Calculated properties

formula; space group; system; method; remark; result
α-cristobalite SiO2(101) with 4.9 single silanols per nm²; -; "reaction O-SiH3* + MeOH → O-SiH2(OMe)* + H2 (co-reactant's ligand exchange; following O-H* + SiH3(NiPr2) → O-SiH3* + HNiPr2; the grafted Si is bonded to one O of the surface), 1.63 nm² cell"; r²SCAN+rVV10; charges from the smooth valence density; Bader charge of the reacting Si atom at the transition state 2.91 e
OsAl; Pm-3m; V migration by the vacancy mechanism, on Al's site, paired with a vacancy of Al; PBEsol on r²SCAN geometries; "not checked against measurements; a lower, disordered structure isn't counted; in the lowest pair an atom of Os has filled the Al vacancy and left its own site empty"; solute-vacancy binding energy (positive if they attract) -0.02 eV